Simulation summary

Q: What does r2SCAN give for SbSiTe3 (space group R-3)?
A: The density is 5.18 g/cm³, the energy above competing phases is -22 meV/atom and the cohesive energy is 2.95 eV/atom.

Task: estimate the r2SCAN result for Al2CuAgS4 (space group I-4).
Answer: formation energy -0.93 eV/atom